Relaxed structures from a DFT study of the reaction O-Zr(NMe2)3* + H2O → O-Zr(NMe2)2(OH)* + HNMe2 (co-reactant's ligand exchange; following O-H* + Zr(NMe2)4 → O-Zr(NMe2)3* + HNMe2; the grafted Zr is bonded to one O and two OH of the surface) on hydroxylated α-Al2O3(0001), with 15.3 bridging OH per nm²

They can include metastable forms, forms that only their symmetry keeps from distorting, and reference structures, such as a clean host or a free molecule. Many lattices were held, and may come from another functional. Learned potentials proposed many of the starting structures, and made any amorphous part.

A slab (49 Al, 6 C, 40 H, 3 N, 85 O and 1 Zr atoms), relaxed in r2SCAN+rVV10 with the first 35 atoms held:
184
Lattice="12.5758 0 0 -6.2879 10.891 0 0 0 25" pbc="T T F"
Al 0.001 0 6
Al 8.085 1.556 6
Al 3.594 3.112 6
Al -0.897 4.668 6
Al 7.187 6.224 6
Al 2.696 7.78 6
Al -1.796 9.335 6
O 11.002 0.59 6.137
O 1.299 1.069 6.137
O 3.871 1.453 6.137
O 6.511 2.146 6.137
O 9.383 2.625 6.137
O -0.621 3.009 6.137
O 2.019 3.702 6.137
O 4.892 4.181 6.137
O 7.464 4.565 6.137
O -2.472 5.258 6.137
O 0.401 5.737 6.137
O 2.972 6.121 6.137
O 5.612 6.814 6.137
O -4.091 7.293 6.137
O -1.519 7.677 6.137
O 1.121 8.369 6.137
O 3.994 8.848 6.137
O 6.565 9.233 6.137
O -3.37 9.925 6.137
O -0.498 10.404 6.137
O 2.074 10.788 6.137
Al 5.39 1.038 7.002
Al 0.899 2.594 7.002
Al 8.984 4.149 7.002
Al 4.492 5.705 7.002
Al 0.001 7.261 7.002
Al -4.49 8.817 7.002
Al 3.594 10.373 7.002
Al 2.694 0.517 7.279
Al 10.779 2.073 7.28
Al 6.292 3.63 7.277
Al 1.797 5.191 7.277
Al -2.695 6.743 7.277
Al 5.39 8.298 7.279
Al 0.9 9.855 7.279
O 4.271 0.071 8.282
O 6.785 0.56 8.277
O 9.599 0.931 8.276
O -0.215 1.625 8.284
O 2.294 2.119 8.284
O 5.105 2.487 8.281
O 7.873 3.175 8.277
O 10.388 3.667 8.281
O 0.616 4.043 8.285
O 3.377 4.731 8.274
O 5.89 5.221 8.273
O 8.705 5.596 8.274
O -1.112 6.293 8.275
O 1.396 6.785 8.274
O 4.211 7.154 8.27
O 6.975 7.843 8.275
O -3.094 8.339 8.274
O -0.287 8.715 8.276
O 2.479 9.404 8.276
O 4.991 9.893 8.274
O -4.777 10.268 8.278
Al 3.595 3.116 9.14
Al -0.9 4.675 9.145
Al 7.193 6.217 9.147
Al 8.089 1.552 9.152
Al 2.699 7.785 9.156
Al -1.8 9.334 9.15
Al 6.283 10.887 9.151
Al 5.386 1.037 9.607
Al 0.896 2.59 9.607
Al 8.993 4.145 9.613
Al 4.502 5.714 9.595
Al -0.004 7.276 9.603
Al -4.5 8.809 9.607
Al 3.588 10.366 9.614
O 7.467 4.78 10.448
O 2.973 6.34 10.421
O 5.813 6.693 10.445
O 8.357 0.125 10.462
O 11.183 0.472 10.464
O 1.106 0.96 10.469
O 3.85 1.683 10.469
O 6.693 2.033 10.459
O 9.205 2.515 10.469
O -0.598 3.226 10.499
O 2.196 3.609 10.488
O 4.698 4.074 10.461
O -2.264 5.148 10.453
O 0.215 5.631 10.454
O 8.307 7.177 10.456
O -1.526 7.9 10.458
O 1.303 8.262 10.456
O 3.799 8.733 10.457
O 6.556 9.443 10.458
O -3.192 9.811 10.459
O -0.695 10.302 10.462
Al 1.811 5.261 11.327
Al 2.678 0.507 11.374
Al 10.787 2.063 11.421
Al 6.297 3.625 11.371
Al -2.69 6.733 11.382
Al 5.377 8.264 11.405
Al 0.897 9.854 11.384
Al 8.066 1.576 11.723
Al 3.585 3.127 11.698
Al -0.869 4.672 11.71
Al 7.18 6.237 11.712
Al 2.662 7.788 11.749
Al -1.827 9.361 11.719
Al 6.241 10.847 11.715
O 8.721 5.759 12.547
O 4.221 7.332 12.51
O -0.287 8.884 12.544
O 4.037 0.008 12.614
O 6.928 0.45 12.601
H 4.798 0.616 12.642
O 9.602 1.117 12.58
O -0.448 1.455 12.64
O 2.368 2.075 12.609
O 5.105 2.644 12.554
O 7.651 3.103 12.615
O -1.995 3.569 12.576
H 8.384 3.745 12.62
O 3.234 4.662 12.648
O 6.023 5.11 12.561
H 4.032 5.23 12.591
O -1.267 6.208 12.609
O 1.595 6.634 12.618
H -0.527 6.848 12.625
O 6.772 7.749 12.616
O -2.946 8.217 12.591
H 7.532 8.354 12.64
O 2.261 9.33 12.618
O 5.11 9.748 12.589
H 3.039 9.917 12.644
O -4.768 10.447 12.552
H 0.399 1.907 12.71
H 1.076 3.445 12.75
O 0.713 4.344 12.687
H 7.302 0.159 13.437
H 6.337 4.862 13.435
H 4.29 7.038 13.444
H 9.787 1.345 13.492
H 2.69 1.826 13.482
H 5.316 2.844 13.466
H -2.009 3.574 13.538
H 8.894 5.832 13.493
H -2.658 7.957 13.47
H -0.137 9.079 13.47
H 5.379 9.42 13.451
H -4.585 10.59 13.48
H -1.76 5.681 14.168
Zr 1.885 5.63 14.378
H -0.082 2.813 14.534
H 1.281 8.628 14.63
O -2.325 5.271 14.869
H 4.712 4.412 14.974
N 3.813 6.31 15.069
H 5.859 5.768 15.185
H 1.083 1.795 15.4
C 0.559 2.771 15.412
H 3.319 8.335 15.384
H -0.335 8.692 15.413
N 1.465 3.887 15.463
C 4.858 5.386 15.455
C 0.699 8.299 15.498
N 0.713 6.858 15.617
H 5.025 7.945 15.643
H -1.895 5.493 15.701
C 3.994 7.569 15.772
H -0.097 2.749 16.301
H 1.132 8.789 16.388
H 4.882 5.208 16.545
C 2.178 3.889 16.73
H 2.885 3.045 16.815
C 0.027 6.47 16.829
H 2.75 4.814 16.865
H -0.056 5.382 16.899
H -0.989 6.908 16.876
H 3.82 7.48 16.86
H 1.483 3.813 17.582
H 0.544 6.828 17.737

A slab (49 Al, 6 C, 40 H, 3 N, 85 O and 1 Zr atoms), relaxed in r2SCAN+rVV10 with the first 35 atoms held:
184
Lattice="12.5758 0 0 -6.2879 10.891 0 0 0 25" pbc="T T F"
Al 0.001 0 6
Al 8.085 1.556 6
Al 3.594 3.112 6
Al -0.897 4.668 6
Al 7.187 6.224 6
Al 2.696 7.78 6
Al -1.796 9.335 6
O 11.002 0.59 6.137
O 1.299 1.069 6.137
O 3.871 1.453 6.137
O 6.511 2.146 6.137
O 9.383 2.625 6.137
O -0.621 3.009 6.137
O 2.019 3.702 6.137
O 4.892 4.181 6.137
O 7.464 4.565 6.137
O -2.472 5.258 6.137
O 0.401 5.737 6.137
O 2.972 6.121 6.137
O 5.612 6.814 6.137
O -4.091 7.293 6.137
O -1.519 7.677 6.137
O 1.121 8.369 6.137
O 3.994 8.848 6.137
O 6.565 9.233 6.137
O -3.37 9.925 6.137
O -0.498 10.404 6.137
O 2.074 10.788 6.137
Al 5.39 1.038 7.002
Al 0.899 2.594 7.002
Al 8.984 4.149 7.002
Al 4.492 5.705 7.002
Al 0.001 7.261 7.002
Al -4.49 8.817 7.002
Al 3.594 10.373 7.002
Al 2.695 0.516 7.279
Al 10.779 2.073 7.28
Al 6.292 3.63 7.277
Al 1.797 5.191 7.277
Al -2.695 6.744 7.278
Al 5.39 8.298 7.28
Al 0.899 9.854 7.279
O 4.273 0.071 8.279
O 6.786 0.559 8.276
O 9.6 0.932 8.278
O -0.215 1.624 8.282
O 2.295 2.118 8.283
O 5.107 2.488 8.28
O 7.874 3.175 8.279
O 10.387 3.668 8.282
O 0.617 4.043 8.282
O 3.378 4.731 8.274
O 5.891 5.221 8.274
O 8.705 5.595 8.276
O -1.115 6.291 8.276
O 1.396 6.785 8.275
O 4.21 7.154 8.272
O 6.973 7.844 8.274
O -3.095 8.339 8.272
O -0.287 8.714 8.276
O 2.478 9.403 8.278
O 4.99 9.893 8.276
O -4.778 10.269 8.277
Al 3.597 3.116 9.139
Al -0.898 4.673 9.145
Al 7.192 6.219 9.147
Al 8.089 1.551 9.152
Al 2.698 7.783 9.16
Al -1.801 9.335 9.151
Al 6.284 10.886 9.151
Al 5.388 1.036 9.607
Al 0.899 2.59 9.603
Al 8.989 4.146 9.612
Al 4.502 5.713 9.597
Al -0.007 7.277 9.602
Al -4.5 8.809 9.607
Al 3.588 10.362 9.615
O 0.21 5.632 10.449
O 2.975 6.337 10.427
O 5.812 6.693 10.446
O 8.358 0.125 10.462
O 11.184 0.472 10.465
O 1.103 0.961 10.468
O 3.851 1.681 10.463
O 6.697 2.033 10.46
O 9.206 2.519 10.472
O -0.599 3.226 10.486
O 2.199 3.61 10.484
O 4.7 4.073 10.464
O 7.468 4.78 10.454
O -2.272 5.136 10.473
O 8.305 7.175 10.45
O -1.53 7.899 10.455
O 1.303 8.259 10.459
O 3.799 8.732 10.463
O 6.555 9.444 10.458
O -3.192 9.815 10.45
O -0.695 10.302 10.461
Al 1.803 5.259 11.322
Al 2.679 0.505 11.369
Al 10.789 2.065 11.398
Al 6.3 3.625 11.376
Al -2.695 6.739 11.391
Al 5.38 8.266 11.408
Al 0.895 9.852 11.386
Al 8.067 1.575 11.725
Al 3.587 3.118 11.694
Al -0.882 4.672 11.711
Al 7.182 6.236 11.711
Al -1.835 9.355 11.721
Al 6.242 10.851 11.718
Al 2.661 7.785 11.758
O 5.11 2.636 12.546
O 4.224 7.339 12.519
O -0.29 8.885 12.539
O -4.768 10.451 12.549
O 4.036 0.006 12.611
O 6.931 0.449 12.604
H 4.799 0.61 12.64
O 9.609 1.115 12.573
O -0.436 1.474 12.646
O 2.369 2.067 12.597
O 7.652 3.099 12.623
O -1.979 3.554 12.624
O 6.022 5.111 12.566
H 4.04 5.204 12.608
O 8.718 5.761 12.567
O -1.253 6.213 12.6
O 1.607 6.625 12.627
H -0.514 6.855 12.58
O 6.776 7.75 12.614
O -2.959 8.221 12.575
H 7.541 8.351 12.627
O 2.258 9.329 12.621
O 5.114 9.753 12.593
H 3.036 9.915 12.647
H 0.427 1.905 12.689
H 8.387 3.737 12.663
O 0.702 4.34 12.658
O 3.238 4.641 12.66
H 1.064 3.443 12.758
H 7.308 0.147 13.435
H 6.347 4.864 13.437
H 4.311 7.027 13.441
H 9.77 1.353 13.487
H 2.688 1.803 13.468
H 5.335 2.8 13.462
H -1.611 3.286 13.471
H 8.854 5.992 13.495
H -2.778 7.996 13.499
H -0.164 9.067 13.471
H 5.388 9.428 13.455
H -4.563 10.559 13.477
H -1.826 6.365 14.178
Zr 1.897 5.569 14.372
H 1.186 8.545 14.591
H 4.776 4.352 14.878
O -2.475 6.64 14.876
H -0.157 2.456 14.951
N 3.802 6.197 15.095
H -0.567 4.18 15.181
H 5.853 5.705 15.301
H 2.121 1.72 15.382
N 1.486 3.749 15.371
H 3.277 8.208 15.446
H -0.396 8.547 15.448
C 0.096 3.371 15.519
C 4.85 5.272 15.467
C 0.661 8.22 15.495
H 3.397 2.928 15.679
H -1.995 6.611 15.71
N 0.779 6.787 15.665
H 4.988 7.837 15.704
C 3.962 7.445 15.824
C 2.342 2.7 15.857
H 1.113 8.763 16.344
H 4.801 4.985 16.532
H -0.164 3.171 16.573
H 2.225 2.529 16.941
H 3.784 7.333 16.907
C 0.341 6.416 16.994
H 0.452 5.344 17.161
H -0.718 6.687 17.184
H 0.919 6.943 17.771

A slab (49 Al, 6 C, 40 H, 3 N, 85 O and 1 Zr atoms), relaxed in r2SCAN+rVV10 with the first 35 atoms held:
184
Lattice="12.5758 0 0 -6.2879 10.891 0 0 0 25" pbc="T T F"
Al 0.001 0 6
Al 8.085 1.556 6
Al 3.594 3.112 6
Al -0.897 4.668 6
Al 7.187 6.224 6
Al 2.696 7.78 6
Al -1.796 9.335 6
O 11.002 0.59 6.137
O 1.299 1.069 6.137
O 3.871 1.453 6.137
O 6.511 2.146 6.137
O 9.383 2.625 6.137
O -0.621 3.009 6.137
O 2.019 3.702 6.137
O 4.892 4.181 6.137
O 7.464 4.565 6.137
O -2.472 5.258 6.137
O 0.401 5.737 6.137
O 2.972 6.121 6.137
O 5.612 6.814 6.137
O -4.091 7.293 6.137
O -1.519 7.677 6.137
O 1.121 8.369 6.137
O 3.994 8.848 6.137
O 6.565 9.233 6.137
O -3.37 9.925 6.137
O -0.498 10.404 6.137
O 2.074 10.788 6.137
Al 5.39 1.038 7.002
Al 0.899 2.594 7.002
Al 8.984 4.149 7.002
Al 4.492 5.705 7.002
Al 0.001 7.261 7.002
Al -4.49 8.817 7.002
Al 3.594 10.373 7.002
Al 2.695 0.516 7.279
Al 10.779 2.073 7.28
Al 6.292 3.63 7.278
Al 1.797 5.191 7.277
Al -2.694 6.744 7.278
Al 5.39 8.298 7.279
Al 0.899 9.854 7.279
O 4.273 0.072 8.281
O 6.785 0.559 8.277
O 9.599 0.932 8.277
O -0.215 1.625 8.283
O 2.295 2.119 8.284
O 5.106 2.487 8.281
O 7.874 3.175 8.278
O 10.388 3.667 8.283
O 0.617 4.043 8.284
O 3.377 4.73 8.275
O 5.891 5.221 8.273
O 8.707 5.595 8.276
O -1.113 6.291 8.279
O 1.395 6.784 8.275
O 4.21 7.154 8.27
O 6.974 7.844 8.274
O -3.094 8.34 8.272
O -0.287 8.714 8.276
O 2.478 9.403 8.277
O 4.99 9.893 8.273
O -4.777 10.269 8.277
Al 3.597 3.116 9.14
Al 7.193 6.219 9.147
Al 6.283 10.886 9.149
Al 8.088 1.551 9.152
Al -0.898 4.672 9.15
Al 2.698 7.783 9.157
Al -1.801 9.335 9.153
Al 5.387 1.036 9.608
Al 0.9 2.591 9.603
Al 8.991 4.147 9.612
Al 4.502 5.713 9.596
Al -0.006 7.276 9.605
Al -4.499 8.808 9.607
Al 3.587 10.363 9.613
O 2.973 6.34 10.422
O 5.812 6.693 10.443
O 8.305 7.175 10.449
O 8.358 0.126 10.461
O 11.183 0.471 10.461
O 1.104 0.961 10.468
O 3.851 1.683 10.468
O 6.696 2.034 10.461
O 9.207 2.52 10.471
O -0.595 3.227 10.494
O 2.196 3.61 10.489
O 4.699 4.074 10.461
O 7.468 4.779 10.451
O -2.269 5.136 10.474
O 0.214 5.629 10.459
O -1.529 7.898 10.458
O 1.303 8.26 10.458
O 3.799 8.734 10.458
O 6.555 9.444 10.457
O -3.191 9.815 10.452
O -0.695 10.302 10.464
Al 1.811 5.261 11.331
Al 2.68 0.506 11.37
Al 10.788 2.064 11.397
Al 6.299 3.626 11.376
Al -2.695 6.737 11.392
Al 5.378 8.264 11.405
Al 0.895 9.853 11.387
Al 8.066 1.576 11.724
Al 3.588 3.127 11.697
Al -0.874 4.673 11.721
Al 7.181 6.236 11.709
Al -1.833 9.355 11.726
Al 6.239 10.847 11.714
Al 2.663 7.787 11.75
O 4.222 7.337 12.512
O -0.287 8.885 12.543
O -4.77 10.455 12.549
O 4.035 0.009 12.614
O 6.929 0.451 12.601
H 4.797 0.615 12.64
O 9.609 1.115 12.571
O -0.439 1.474 12.632
H 0.426 1.904 12.647
O 2.367 2.078 12.606
O 5.106 2.643 12.553
O 7.653 3.1 12.622
O -1.986 3.559 12.621
O 3.231 4.661 12.646
O 6.021 5.111 12.56
H 4.03 5.229 12.592
O 8.715 5.761 12.564
O -1.255 6.213 12.604
O 1.598 6.632 12.621
H -0.519 6.858 12.589
O 6.775 7.751 12.611
O -2.96 8.222 12.574
H 7.541 8.35 12.624
O 2.262 9.33 12.617
O 5.113 9.751 12.594
H 3.04 9.916 12.641
H 8.386 3.741 12.657
O 0.709 4.336 12.698
H 1.089 3.442 12.75
H 7.295 0.154 13.439
H 6.336 4.868 13.435
H 4.291 7.029 13.443
H 9.771 1.341 13.487
H 2.684 1.818 13.478
H 5.319 2.837 13.467
H -1.661 3.312 13.49
H 8.851 5.99 13.493
H -2.792 7.994 13.499
H -0.147 9.051 13.477
H 5.392 9.417 13.45
H -4.574 10.567 13.479
H -1.852 6.359 14.181
Zr 1.884 5.635 14.387
H 0.112 2.651 14.536
H 1.31 8.634 14.623
O -2.526 6.631 14.856
H 4.694 4.389 14.96
N 3.823 6.3 15.06
H 5.86 5.728 15.191
C 0.707 2.702 15.446
C 4.851 5.357 15.449
H 3.361 8.331 15.382
H 1.308 1.773 15.498
N 1.515 3.89 15.494
C 0.749 8.319 15.51
H -0.283 8.722 15.452
N 0.745 6.877 15.638
H 5.059 7.91 15.649
H -2.091 6.565 15.711
C 4.021 7.552 15.771
H 0.012 2.654 16.303
H 1.216 8.808 16.383
H 4.863 5.172 16.538
C 2.195 3.96 16.779
H 2.948 3.163 16.897
H 2.706 4.921 16.909
H -0.072 5.429 16.927
C 0.12 6.504 16.889
H 3.839 7.46 16.857
H -0.839 7.036 17.04
H 1.483 3.859 17.615
H 0.736 6.775 17.765

A slab (49 Al, 6 C, 38 H, 3 N, 84 O and 1 Zr atoms), relaxed in r2SCAN+rVV10 with the first 35 atoms held:
181
Lattice="12.5758 0 0 -6.2879 10.891 0 0 0 25" pbc="T T F"
Al 0.001 0 6
Al 8.085 1.556 6
Al 3.594 3.112 6
Al -0.897 4.668 6
Al 7.187 6.224 6
Al 2.696 7.78 6
Al -1.796 9.335 6
O 11.002 0.59 6.137
O 1.299 1.069 6.137
O 3.871 1.453 6.137
O 6.511 2.146 6.137
O 9.383 2.625 6.137
O -0.621 3.009 6.137
O 2.019 3.702 6.137
O 4.892 4.181 6.137
O 7.464 4.565 6.137
O -2.472 5.258 6.137
O 0.401 5.737 6.137
O 2.972 6.121 6.137
O 5.612 6.814 6.137
O -4.091 7.293 6.137
O -1.519 7.677 6.137
O 1.121 8.369 6.137
O 3.994 8.848 6.137
O 6.565 9.233 6.137
O -3.37 9.925 6.137
O -0.498 10.404 6.137
O 2.074 10.788 6.137
Al 5.39 1.038 7.002
Al 0.899 2.594 7.002
Al 8.984 4.149 7.002
Al 4.492 5.705 7.002
Al 0.001 7.261 7.002
Al -4.49 8.817 7.002
Al 3.594 10.373 7.002
Al 2.694 0.517 7.279
Al 10.779 2.073 7.28
Al 6.291 3.63 7.277
Al 1.797 5.191 7.278
Al -2.694 6.743 7.278
Al 5.389 8.298 7.28
Al 0.9 9.854 7.279
O 4.271 0.071 8.28
O 6.786 0.56 8.275
O 9.6 0.932 8.277
O -0.215 1.624 8.283
O 2.294 2.118 8.284
O 5.105 2.488 8.281
O 7.873 3.175 8.278
O 10.387 3.668 8.281
O 0.617 4.043 8.283
O 3.378 4.731 8.275
O 5.891 5.221 8.274
O 8.705 5.596 8.276
O -1.115 6.291 8.277
O 1.396 6.785 8.275
O 4.21 7.154 8.273
O 6.974 7.844 8.276
O -3.095 8.34 8.272
O -0.287 8.715 8.273
O 2.479 9.403 8.277
O 4.991 9.893 8.275
O -4.777 10.268 8.278
Al 3.595 3.117 9.14
Al 7.192 6.218 9.146
Al -1.8 9.335 9.147
Al 8.089 1.55 9.151
Al -0.897 4.672 9.152
Al 2.698 7.783 9.161
Al 6.284 10.887 9.151
Al 5.387 1.038 9.606
Al 0.898 2.593 9.606
Al 8.989 4.144 9.61
Al 4.5 5.713 9.598
Al -0.005 7.275 9.604
Al -4.499 8.809 9.607
Al 3.588 10.362 9.614
O 2.972 6.337 10.427
O 5.813 6.695 10.446
O -1.529 7.903 10.45
O 8.358 0.124 10.459
O 11.185 0.471 10.464
O 1.104 0.961 10.469
O 3.85 1.682 10.465
O 6.696 2.034 10.459
O 9.205 2.518 10.47
O -0.599 3.228 10.49
O 2.197 3.611 10.486
O 4.699 4.074 10.464
O 7.469 4.782 10.454
O -2.276 5.134 10.468
O 0.206 5.634 10.454
O 8.309 7.18 10.458
O 1.304 8.261 10.456
O 3.8 8.733 10.463
O 6.555 9.443 10.46
O -3.193 9.812 10.458
O -0.695 10.304 10.458
Al 1.799 5.262 11.332
Al 2.679 0.508 11.372
Al 10.79 2.065 11.396
Al 6.299 3.625 11.376
Al -2.681 6.735 11.384
Al 5.377 8.268 11.408
Al 0.897 9.853 11.382
Al 8.068 1.574 11.722
Al 3.584 3.123 11.697
Al -0.893 4.683 11.728
Al 7.178 6.239 11.707
Al -1.829 9.363 11.713
Al 6.243 10.851 11.717
Al 2.659 7.784 11.757
O 5.109 2.64 12.547
O 4.224 7.336 12.517
O -0.289 8.889 12.535
O -4.767 10.444 12.55
O 4.038 0.008 12.61
O 6.929 0.451 12.6
H 4.8 0.614 12.636
O 9.609 1.109 12.569
O -0.433 1.472 12.643
O 2.369 2.067 12.603
O 7.654 3.097 12.621
O -1.987 3.543 12.622
O 6.024 5.111 12.564
H 4.026 5.216 12.606
O 8.716 5.752 12.558
O -1.301 6.209 12.611
O 1.605 6.63 12.628
H -0.552 6.834 12.64
O 6.776 7.748 12.62
O -2.938 8.218 12.607
H 7.533 8.358 12.642
O 2.259 9.33 12.619
O 5.115 9.752 12.594
H 3.034 9.919 12.645
H 0.428 1.907 12.679
H 8.395 3.729 12.655
O 0.693 4.349 12.668
O 3.231 4.645 12.661
H 1.051 3.453 12.778
H 7.302 0.151 13.434
H 6.345 4.863 13.434
H 4.299 7.04 13.445
H -2.538 7.937 13.436
H 9.771 1.348 13.482
H 2.689 1.809 13.475
H 5.329 2.806 13.464
H -1.61 3.277 13.466
H 8.877 6.009 13.468
H -0.138 9.068 13.463
H 5.387 9.429 13.457
H -4.567 10.572 13.478
Zr 1.884 5.589 14.388
H 1.206 8.562 14.607
H -0.103 2.396 14.942
H 4.788 4.4 14.883
H -0.59 4.107 15.127
N 3.792 6.234 15.102
H 5.853 5.774 15.271
N 1.47 3.769 15.384
H -0.427 8.546 15.364
H 2.228 1.783 15.469
C 0.094 3.332 15.498
C 4.859 5.327 15.461
C 0.63 8.227 15.477
H 3.247 8.239 15.456
N 0.747 6.798 15.65
H 4.969 7.894 15.676
H 3.403 3.071 15.826
C 3.951 7.488 15.821
C 2.355 2.782 15.941
H 1.015 8.773 16.355
H -0.185 3.142 16.549
H 4.838 5.052 16.53
C 0.11 6.404 16.89
H -0.978 6.595 16.868
H 3.798 7.378 16.907
H 2.178 2.619 17.019
H 0.269 5.345 17.091
H 0.515 6.974 17.744

A slab (49 Al, 4 C, 33 H, 2 N, 85 O and 1 Zr atoms), relaxed in r2SCAN+rVV10 with the first 35 atoms held:
174
Lattice="12.5758 0 0 -6.2879 10.891 0 0 0 25" pbc="T T F"
Al 0.001 0 6
Al 8.085 1.556 6
Al 3.594 3.112 6
Al -0.897 4.668 6
Al 7.187 6.224 6
Al 2.696 7.78 6
Al -1.796 9.335 6
O 11.002 0.59 6.137
O 1.299 1.069 6.137
O 3.871 1.453 6.137
O 6.511 2.146 6.137
O 9.383 2.625 6.137
O -0.621 3.009 6.137
O 2.019 3.702 6.137
O 4.892 4.181 6.137
O 7.464 4.565 6.137
O -2.472 5.258 6.137
O 0.401 5.737 6.137
O 2.972 6.121 6.137
O 5.612 6.814 6.137
O -4.091 7.293 6.137
O -1.519 7.677 6.137
O 1.121 8.369 6.137
O 3.994 8.848 6.137
O 6.565 9.233 6.137
O -3.37 9.925 6.137
O -0.498 10.404 6.137
O 2.074 10.788 6.137
Al 5.39 1.038 7.002
Al 0.899 2.594 7.002
Al 8.984 4.149 7.002
Al 4.492 5.705 7.002
Al 0.001 7.261 7.002
Al -4.49 8.817 7.002
Al 3.594 10.373 7.002
Al 2.694 0.516 7.279
Al 10.779 2.073 7.28
Al 6.291 3.63 7.277
Al 1.797 5.191 7.275
Al -2.694 6.744 7.278
Al 5.391 8.298 7.28
Al 0.899 9.854 7.279
O 4.273 0.07 8.283
O 6.785 0.56 8.278
O 9.599 0.931 8.279
O -0.215 1.621 8.283
O 2.294 2.114 8.278
O 5.105 2.486 8.279
O 7.871 3.175 8.28
O 10.385 3.666 8.279
O 0.613 4.042 8.277
O 3.38 4.733 8.268
O 5.894 5.224 8.274
O 8.704 5.596 8.277
O -1.116 6.292 8.275
O 1.397 6.786 8.274
O 4.213 7.156 8.271
O 6.975 7.845 8.278
O -3.094 8.341 8.275
O -0.286 8.715 8.276
O 2.479 9.403 8.278
O 4.991 9.893 8.278
O -4.776 10.268 8.28
Al 3.594 3.116 9.131
Al -0.9 4.67 9.145
Al 7.195 6.221 9.15
Al 8.087 1.55 9.153
Al 2.7 7.784 9.157
Al -1.8 9.336 9.154
Al 6.286 10.886 9.155
Al 5.384 1.037 9.611
Al 0.896 2.586 9.601
Al 8.986 4.144 9.611
Al 4.507 5.711 9.591
Al -0.007 7.277 9.601
Al -4.495 8.813 9.612
Al 3.588 10.364 9.616
O 2.203 3.615 10.449
O 0.207 5.632 10.441
O 2.976 6.344 10.415
O 8.357 0.122 10.462
O 11.184 0.472 10.47
O 1.102 0.962 10.476
O 3.847 1.679 10.467
O 6.692 2.034 10.466
O 9.203 2.517 10.47
O -0.602 3.222 10.484
O 4.708 4.073 10.454
O 7.467 4.783 10.462
O -2.276 5.133 10.464
O 5.812 6.694 10.451
O 8.309 7.18 10.461
O -1.524 7.906 10.456
O 1.301 8.256 10.464
O 3.798 8.733 10.464
O 6.558 9.445 10.465
O -3.193 9.815 10.469
O -0.69 10.301 10.466
Al 1.802 5.254 11.29
Al 2.677 0.514 11.405
Al 10.785 2.063 11.401
Al 6.296 3.626 11.39
Al -2.678 6.734 11.385
Al 5.378 8.27 11.402
Al 0.899 9.851 11.391
Al 8.063 1.574 11.723
Al 3.588 3.119 11.677
Al -0.888 4.676 11.717
Al 7.179 6.239 11.714
Al -1.825 9.366 11.724
Al 6.242 10.857 11.724
Al 2.65 7.774 11.755
H 4.015 5.265 12.542
O 4.223 7.305 12.507
O 4.038 0.004 12.619
O 6.933 0.445 12.603
O 9.601 1.107 12.571
O 2.351 2.094 12.576
O 5.099 2.651 12.558
O 7.658 3.098 12.625
H 1.085 3.387 12.599
O -1.991 3.546 12.615
O 0.708 4.288 12.621
O 3.238 4.667 12.59
O 6.029 5.113 12.589
O 8.719 5.755 12.564
O -1.293 6.201 12.596
O 1.609 6.6 12.628
H -0.544 6.822 12.639
O 6.772 7.75 12.622
O -2.936 8.215 12.606
O -0.283 8.882 12.563
O 2.257 9.314 12.63
O 5.111 9.743 12.593
O -4.775 10.448 12.571
H 4.781 0.631 12.669
O -0.458 1.46 12.672
H 8.401 3.727 12.652
H 7.525 8.366 12.65
H 3.033 9.903 12.656
H 0.391 1.906 12.77
H 7.315 0.163 13.439
H 6.369 4.85 13.449
H -2.546 7.944 13.443
H 9.766 1.365 13.479
H 2.521 2.127 13.535
H 5.221 2.881 13.481
H -1.634 3.307 13.475
H 8.874 6.024 13.471
H 4.287 7.163 13.461
H -0.118 9.106 13.479
H 5.408 9.438 13.454
H -4.574 10.647 13.486
Zr 1.895 5.449 14.304
O 2.269 3.512 14.928
H -1.752 5.038 15.086
H -1.171 7.419 15.109
H 2.669 8.425 15.07
N 3.478 6.488 15.229
N 0.182 5.822 15.417
H 5.58 6.258 15.419
H 0.509 7.898 15.448
H 4.404 8.39 15.395
H -0.495 3.839 15.482
H 4.626 4.755 15.523
C 3.446 7.883 15.62
C -0.85 4.854 15.699
C -0.267 7.162 15.695
H 2.025 3.298 15.834
C 4.636 5.817 15.789
H 3.269 8.012 16.701
H -1.161 4.878 16.757
H -0.521 7.304 16.759
H 4.662 5.884 16.89
